Calculated properties

| Formula | Space group | Case | Functional | Remark | Result |
|---|---|---|---|---|---|
| fragmentation of surface-bound CH$_2$NH into surface-bound CH$_2$ and NH on the Si-terminated (021) plane of C49-type TiSi$_2$ (a shortest, b longest) | - | - | RPBE//rev-vdW-DF2 | not checked against measurements; the surface itself rearranges | energy of reaction with all species adsorbed separately -0.72 eV |
| 4H-SiC | P6$_3$mc, hexagonal | Au dopant on a Si site, at the h site of Si, total magnetic moment 3 μ_B for q = 0 and 2 μ_B for q = -1 | HSE06 hybrid DFT | such values missed their lab check | structural relaxation energy of the q = 0 state from the atomic positions of the q = -1 state 0.26 eV; S (q = 0, from the q = -1 geometry) 5.7; effective phonon energy ħΩ in charge state 0, along the 0/-1 configuration coordinate 35 meV; structural relaxation energy of the q = -1 state from the atomic positions of the q = 0 state 0.26 eV; S (q = -1, from the q = 0 geometry) 5.6; effective phonon energy ħΩ in charge state -1, along the 0/-1 configuration coordinate 36 meV |
| the reaction MoI* + H* → Mo* + HI* on Mo(111) | - | - | RPBE//rev-vdW-DF2 | this method puts whole depositions too far uphill | energy of reaction with all species adsorbed separately 2.32 eV |
| Al(C$_2$H$_5$)F$_2$ adsorbed on the Al-terminated (110) surface of γ-TiAl | - | - | r²SCAN+rVV10//rev-vdW-DF2 | the same calculation in rev-vdW-DF2 missed its lab check; the slab's lower magnetic state isn't used | adsorption energy E$_{ads}$ (negative = bound) -2.26 eV; formation energy ΔE$_f$ with respect to solid aluminum and gaseous CH$_4$, HF and H$_2$ -3.38 eV |
| bare Pt(111) slab | - | one impact of a neutral 6.8 eV Xe atom, 45° off normal, 0 K slab, initial line of flight 1.59 and 1.69 Å from two Pt atoms of the top layer, depth z positive into the slab from the outermost host atom | r²SCAN molecular dynamics | one trajectory, not a mean | E$_{kin}$,slab(t = 113.7 fs) 0.45 eV; E$_{kin}$,slab(t = 136.4 fs) 1.39 eV; E$_{kin}$,slab(t = 193.3 fs) 1.20 eV; E$_{kin}$,slab(t = 246.8 fs) 0.86 eV; E$_{kin}$,slab(t = 299.8 fs) 1.03 eV; E$_{kin}$,slab(t = 353.2 fs) 1.55 eV |
| amorphous SiO$_2$ surface bearing 4.1 OH groups per nm² | - | reaction O-H* + MoO2Cl2 → O-MoO2Cl* + HCl at a full inhibitor layer of HCOOH (bound by HCOOH + OH* → CHO2* + H2O; 4.1 per nm²), less one molecule per cell,, 1.45 nm² slab cell, gas phase at 10 Pa | transition-state theory on HSE06-D3(BJ)//r²SCAN+rVV10 | not checked against measurements; one patch of a glass that a learned potential made; the slab has a lower form; with estimated vibrations | log10(net TOF / s⁻¹) at 250 °C, without competing reactions -4.2; log10(net TOF / s⁻¹) at 400 °C, without competing reactions -3.5; log10(net TOF / s⁻¹) at 550 °C, without competing reactions -3.0 |
| single Ni atom on suspended single-layer 1H-WS$_2$ with one V_S in the top face | - | deposited from above, final relaxed position | r²SCAN+rVV10 | - | q$_{Bader}$(Ni) -0.05 e; Hirshfeld atomic spin moment, Ni 0.00 μ_B; total spin moment of the cell 0 μ_B; distance of closest approach between Ni and W atoms 2.48 angstrom |
| wurtzite Al0.67Sc0.33N with B on 16.7% of the cation sites | - | (0001) film at -2% biaxial strain, one quasi-random Al24Sc16B8N48 cell | r²SCAN+rVV10 | the same calculation in HSE06 missed its lab check | computed energy band gap (counting any defect levels) 2.53 eV |